First-principles data

TlBaPaS4 in I4mm, #107 by r2SCAN+rVV10 → V_zz at the Tl nucleus -15.3 ×10²¹ V/m², asymmetry parameter η of the Tl EFG tensor 0.00, V_zz at the Ba nucleus -7.02 ×10²¹ V/m², asymmetry parameter η of the Ba EFG tensor 0.00, magnitude of e²qQ/h at the Ba site 40.1 MHz, frequency of the uppermost Ba NQR line 20.0 MHz
Ba2MnF6 in P-3m1, #164 by r2SCAN+SOC → magnetocrystalline anisotropy K 0.019 MJ/m³, MCA energy 0.016 meV per magnetic atom
Ba2TmPaS6 in P21/c by r2SCAN+rVV10 → ΔE(VB1–VB2) 0.00 eV
SrZrPt in P4/nmm by r²SCAN → volume-normalized absorption cross section of a small nanosphere in water (400–700 nm) 21 μm²/μm³, volume-normalized absorption cross section of a small nanosphere in water (700–1350 nm) 7.8 μm²/μm³
Mo9Se11 in P63/m, #176 by r²SCAN → bulk modulus K 36 GPa
K2TlPu3O12 in R-3m, #166 by r²SCAN → saturation magnetisation μ_0M_s 0.037 T
YSc2MgIn4 in R-3m, #166 by r²SCAN → R(450 nm) 58 %, R(550 nm) 58 %, R(633 nm) 58 %, R(650 nm) 58 %
K3TlLa2O6 in C2/m, #12 by r²SCAN → La 5d orbital occupancy per atom 1.2, occupied La 5d band center relative to the valence band maximum -1.53 eV, La 4f orbital occupancy per atom 0.2, occupied La 4f band center relative to the valence band maximum -0.60 eV, O 2p orbital occupancy per atom 4.9, occupied O 2p band center relative to the valence band maximum -0.92 eV
La2Ni3GaGe4 in P-4m2 by r²SCAN → ΔE_f -0.69 eV per atom
Ru2Rh4Pt3 in C2/m, #12 by r²SCAN → ΔE_f -0.03 eV per atom
CsCoO2 in Cmce by r2SCAN+U shifted to the HSE06 gap → static index of refraction (electronic only) 1.96, high-frequency dielectric constant 3.85, 589 nm refractive index 2.07, long-wavelength birefringence 0.204, optical anisotropy Δn (589 nm) 0.296, Abbe number (ν_d) 9.2
mullite-type LaMn2O5 by r2SCAN+U → electron density-of-states effective mass 5.2 m_0, effective DOS N_c (T = 300 K) 2.9e+20 cm⁻³, energy difference from the first conduction band to the next with the same spin 0.00 eV, effective hole mass 8.7 m_0, hole density-of-states effective mass 8.1 m_0, effective density of states for holes at T = 300 K 5.8e+20 cm⁻³
NiAs-type TiSe in P63/mmc by r²SCAN → Curie-Weiss temperature θ_CW -373 K
Zr2GaGe3 in Amm2, #38 by r²SCAN → R(450 nm) 54 %, R(550 nm) 55 %, R(633 nm) 52 %, R(650 nm) 52 %
La5Ir3Al2 in I213 by r²SCAN → DOS(E_F) 1.01 per eV per atom
Y(OH)Se in P21/m, #11 by r²SCAN → elastic constant C46 14.0 GPa